First-principles data

a-HfO₂ slab with 6.7 surface OH per nm², reaction [C7H7N]H* + Hf(NMe2)4 → [C7H7N]Hf(NMe2)3* + HNMe2 (Hf(NMe2)4 = tetrakis(dimethylamido)hafnium) at a full inhibitor layer of p-toluidine (bound by toluidine + OH* → C7H8N* + H2O; 4.2 per nm²), less one molecule per cell,, A = 1.19 nm² per cell / r²SCAN+rVV10 (remark: an unconfirmed saddle; one patch of a glass that a learned potential made; other bonds change too) / reacting H-N distance at the transition state (shorter of two): 1.19 Å / reacting H-N distance at the transition state (longer of two): 1.47 Å / reacting Hf-N distance at the transition state (shorter of two): 2.22 Å / reacting Hf-N distance at the transition state (longer of two): 2.63 Å